Computed values

[HSE06] CuPt-ordered GaAlAs2 in #160, (11-20) surface plane, d_slab = 6.1 Å: calculated VBM–CBM gap = 0.92 eV
[optB88-vdW] Ga2AlNAs2 in #44: calculated VBM–CBM gap = 0.00 eV